DFT results

We ran DFT-PBEsol on an ultrathin sheet of Zn₂Mg₂Br₇Cl and found that its electron affinity χ is 3.5 eV.

When the (010) surface of monoclinic SnGeSi₄ (Cm, No. 8) (4.0 Å film, hydrogen-capped) is calculated with DFT-PBEsol, the electron affinity χ is 3.0 eV.

When the (112̄0) surface of rhombohedral GaInPAs (R3m, No. 160) (8.3 Å film) is calculated with DFT (r2SCAN), the electron affinity χ is 3.8 eV.

We ran SCAN on the (100) surface of CsLiBr2 (P4/nmm) (15.7 Å film) and found that its electron affinity χ is 1.4 eV.

We ran HSE06+D3(BJ) on the (001) surface of B1 aluminum nitride (10.1 Å film) and found that its electron affinity χ is 1.1 eV. Experiment gives AlN (wurtzite, P63mc) an electron affinity of 1.9 eV (298 K).

We ran WC on the (001) surface of tetragonal gamma-lithium aluminate (4.7 Å film) and found that its electron affinity χ is 2.6 eV.

We ran DFT-PBE on the (0001) surface of quartz-type germanium dioxide (5.6 Å film) and found that its electron affinity χ is 5.7 eV.

When Cl substituting for O (site 3 of 3) in a sheet of SbAsO4 (1 in 16) is calculated with DFT-PBEsol, the electron affinity χ is 5.0 eV.

When the (100) surface of monoclinic Al₄YN₅ (C2/m, No. 12) (13.0 Å film) is calculated with DFT-PBEsol, the electron affinity χ is 5.1 eV.

When the (110) surface of orthorhombic Hg₂SeTe (Pmc2₁, No. 26) (11.6 Å film) is calculated with PBE+D3(BJ), the electron affinity χ is 4.7 eV.

We ran DFT (r2SCAN) on an ultrathin sheet of AsI₃ (arsenic triiodide) and found that its electron affinity χ is 3.8 eV.

We ran hybrid DFT (HSE06) on the (100) surface of tetragonal B₂Te₅ (I4/m, No. 87) (16.0 Å film) and found that its electron affinity χ is 4.3 eV.

When the (112̄0) surface of rhombohedral MgSnN₂ (magnesium tin nitride) (R3m, No. 160) (8.4 Å film) is calculated with DFT (LDA), the electron affinity χ is 5.1 eV.

When a sheet of WMoTe4 (C2/m) (3 layers) is calculated with HSE06@PBE, the electron affinity χ is 3.5 eV.

We ran PBE+D3 on the (101̄0) surface of wurtzite indium nitride (12.3 Å film) and found that its electron affinity χ is 4.8 eV. In experiments on InN (P63mc), the electron affinity is 5.8 eV (approximate value).

We ran PBE+D3 on an ultrathin sheet of HgI2-type zinc chloride (1 layer) and found that its electron affinity χ is 3.4 eV.